Simulation summary

When the Cu₃Sn(0001) surface (space group No. 194) (thickness t = 6.4 Å) is calculated with r2SCAN (remark: doubtful), the electronic DOS in a window of about ±0.2 eV centered on the Fermi energy is 0.386 states/eV per atom.

When the MoB₄(110) surface (space group No. 71) (thickness t = 7.6 Å) is calculated with LDA, the electronic DOS in a window of about ±0.2 eV centered on the Fermi energy is 0.270 states/eV per atom.

When a sheet of 1T-CrTe2 (space group P-3m1) (1 layer) is calculated with LDA, the electronic DOS in a window of about ±0.2 eV centered on the Fermi energy is 0.716 states/eV per atom, the spin polarization around the Fermi energy is 73.68 % and the maximum site-projected spin moment is 2.443 μB.

We ran PBE+D3(BJ) on BiTaS₂Se₂ (space group No. 8) and found that its electronic DOS in a window of about ±0.2 eV centered on the Fermi energy is 0.267 states/eV per atom.

We ran PBE on Zr₂Ni (space group No. 140) and found that its electronic DOS in a window of about ±0.2 eV centered on the Fermi energy is 1.025 states/eV per atom.

We ran PBEsol on the Zr₂CN(112̄0) surface (space group No. 166) (thickness t = 4.9 Å) and found that its electronic DOS in a window of about ±0.2 eV centered on the Fermi energy is 0.413 states/eV per atom.

When a (110) film of Pd (approx. thickness 8 Å, Ag instead of the outermost Pd) is calculated with PBE, the electronic DOS in a window of about ±0.2 eV centered on the Fermi energy is 1.278 states/eV per atom.

We ran PBE on the PdAg₂(100) surface (space group No. 12) (thickness t = 12.7 Å) and found that its electronic DOS in a window of about ±0.2 eV centered on the Fermi energy is 0.321 states/eV per atom.

We ran AM05 on the AlTaCSi(112̄0) surface (space group No. 160) (thickness t = 6.1 Å) and found that its electronic DOS in a window of about ±0.2 eV centered on the Fermi energy is 0.425 states/eV per atom.

We ran revPBE+D3(BJ) on anti-ThCr2Si2-type Ce₂BiO₂ and found that its electronic DOS in a window of about ±0.2 eV centered on the Fermi energy is 0.181 states/eV per atom, its spin polarization around the Fermi energy is 1.41 % and its maximum site-projected spin moment is 1.027 μB.

We ran PBE on the PtNiGe₂(010) surface (space group No. 31) (thickness t = 5.6 Å) and found that its electronic DOS in a window of about ±0.2 eV centered on the Fermi energy is 0.595 states/eV per atom.

When a sheet of Fe2AsI (space group P4mm) (1 layer) is calculated with PBE+D3(BJ), the electronic DOS in a window of about ±0.2 eV centered on the Fermi energy is 0.609 states/eV per atom, the spin polarization around the Fermi energy is 6.27 % and the maximum site-projected spin moment is 2.397 μB.

When the TiSi2-type TiGe₂(100) surface (thickness t = 5.0 Å) is calculated with PBEsol, the electronic DOS in a window of about ±0.2 eV centered on the Fermi energy is 0.726 states/eV per atom.

When a sheet of MnFeTe2 (space group P-4m2) (1 layer) is calculated with rev-vdW-DF2, the electronic DOS in a window of about ±0.2 eV centered on the Fermi energy is 0.633 states/eV per atom, the spin polarization around the Fermi energy is 52.55 % and the maximum site-projected spin moment is 2.093 μB.

When the InAl₂BSb₄(112̄0) surface (space group No. 160) (thickness t = 6.3 Å) is calculated with LDA (remark: doubtful), the electronic DOS in a window of about ±0.2 eV centered on the Fermi energy is 0.170 states/eV per atom.

When the InAuPdSn(112̄0) surface (space group No. 156) (thickness t = 6.3 Å) is calculated with PBE, the electronic DOS in a window of about ±0.2 eV centered on the Fermi energy is 0.516 states/eV per atom.